With LDA, we obtain for Ga2AlAsTe2S (Cm) (remark: doubtful: it includes the strain energy of another functional's geometry) a mixing energy relative to Ga2AlAsTe3 and Ga2AlAsS3 in the Cm structure of -10.55 meV per atom.